Simulation summary

With PBE+D3(BJ), we obtain for MoReTe4 (space group P-6m2, no. 187) (at 3 GPa) a volumetric strain of -6.434 %.

Calculations on TaVS5 (space group I4mm) (at 3 GPa) with GGA-PBEsol yield a volumetric strain of -5.340 %.

With GGA-PBE, we obtain for Si5C3Ge2 (space group I-4m2, no. 119) (at 1.5 GPa) a volumetric strain of -1.125 %.

Calculations on Zn6SSe3Te2 (space group P3m1, no. 156) (at 4.5 GPa) with GGA-PBE yield a volumetric strain of -6.950 %.

With rVV10, we obtain for CdSnO2 (space group P4/nmm, no. 129) (at 2 GPa) a volumetric strain of -4.947 %.

Calculations on Ba2YCu3O8 (space group P4/mmm, no. 123) (at 2 GPa) with r²SCAN yield a volumetric strain of -1.206 %.

Calculations on Sc3GaO6 (space group R3, no. 146) (at 20 GPa) with GGA-PBEsol yield a volumetric strain of -10.09 %.

Calculations on Te3SeO12 (space group P4/m, no. 83) (at 10 GPa) with GGA-PBEsol yield a volumetric strain of -5.949 %.

Calculations on Sr2TaSnO6 (space group P4/mmm, no. 123) (at 3 GPa) with GGA-PBE yield a volumetric strain of -2.340 %.

Calculations on Sr2H2ClBr (space group P4mm, no. 99) (at 4 GPa) with GGA-PBEsol yield a volumetric strain of -8.030 %.

Calculations on ordered In0.25Ga0.75Se0.5S0.5 (space group P3m1, no. 156) (at 3 GPa) with PBE+D3(BJ) yield a volumetric strain of -7.316 %.

With GGA-PBEsol, we obtain for GaVS4 (space group Cmmm) (at 7.5 GPa) a volumetric strain of -6.920 %.